DFT results

Formula & System & Theory & Remark & Mean formation energy per adsorbate (10.1 per nm², against CH4(g) and H2(g)) [eV] & Mean formation energy per adsorbate (15.1 per nm², against CH4(g) and H2(g)) [eV] \\
\hline
C adatom layer on the (100) face of iridium & surface cell area 1.19 nm² & optB88-vdW//rev-vdW-DF2 & the surface itself rearranges & 1.56 & 1.94 \\